Simulation summary

amorphous HfO$_2$ with 6.7 OH/nm², tetraisopropoxohafnium adsorbed, 2.39 nm² cell by optB88-vdW//r²SCAN+rVV10 (remark: not checked against measurements; one patch of a glass that a learned potential made) => molecular adsorption energy (negative if bound) -3.36 eV